Simulation summary

r2SCAN predicts that Mn₂FeRuGe₂ (P-4m2) has a theoretical density of 7.63 g/cm³, an E_compound − E_competing phases of 47 meV/atom, a cohesive energy of 4.38 eV per atom and a DOS(E_F) of 0.38 per eV per atom.
r2SCAN+rVV10 predicts that Na₄IrO₄ (I4/m) has a magnetic moment of 0.00 μB per atom.
r2SCAN predicts that Lu₃NiC₄ (Immm) has an average volume per atom of 12.4 Å³ per atom.
r2SCAN predicts that Ba₂ScVO₆ (Fm-3m) has a magnetic moment of 0.00 μB per atom.
r2SCAN predicts that NbPSe (Immm) has an enthalpy of formation of -0.83 eV per atom.
r2SCAN predicts that L12 Fe₃Ge has a theoretical density of 8.11 g/cm³, a cohesive energy of 4.54 eV per atom and a DOS(E_F) of 0.347 per eV per atom.
HSE06 gives KMgBe3F9 (P-6) a calculated bandgap of 9.18 eV.
r2SCAN+U predicts that KFe₃O₅ (R32) has a theoretical density of 4.52 g/cm³ and an E_compound − E_competing phases of 15 meV/atom.
PBEsol+DMFT at 600 K with a fixed double counting, paramagnetic gives TiFe4As2 (P42/mnm) (double counting: fixed, kelvin: 600) a PM-state E_gap (DMFT) of 0.0 eV, a m*/m_DFT from DMFT of 2.8, a DMFT Sommerfeld coefficient C_el/T per formula unit of 100.4 mJ/(mol K²), a largest long-lived local moment of the paramagnet along a single axis from dynamical mean-field theory of 1.3 Bohr magnetons and a largest instantaneous local magnetic moment along one axis from DMFT of 2.10 Bohr magnetons.
r2SCAN gives Li3La3Zn2Ge4 (P-3m1) a magnetic moment of 0.00 μB per atom.
HSE06 predicts that PdS6Br2 (P-1) has a calculated bandgap of 2.02 eV.
r2SCAN gives Li₂CuSiO₄ (I-42m) a maximum atomic magnetic moment μ_max of 0.66 Bohr magnetons, a magnetisation μ_0M of 0.00 T and a magnetic energy difference ΔE = E_other − E_FM (lowest-energy other order) of -4 meV per magnetic atom.